With BLYP, we obtain for TiTaNiCu2 (P4/nmm) (remark: doubtful) a density of electronic states g(E) within roughly 0.2 eV on either side of the Fermi level of 0.667 states/eV per atom.
Calculations on Sc4Rh8Zn2InGa (I4/mmm) with r²SCAN yield a density of 8.970 g/cm3, an average nearest-neighbour interatomic distance of 2.684 angstrom, an a-axis lattice constant of 6.247 angstrom, a lattice parameter c of 12.51 angstrom and an average In-site bond length (14 nearest neighbors) of 2.912 angstrom.
With MACE-MPA-0 (machine-learned potential), we obtain for Ti4Ge2SnPb (P2/m) a lowest optical-branch frequency at the BZ center (negative for an imaginary mode) of 35.50 1/cm.
Calculations on In4NSb3 (I-42m) with AM05 yield an average volume per atom of 29.2 Å³ per atom.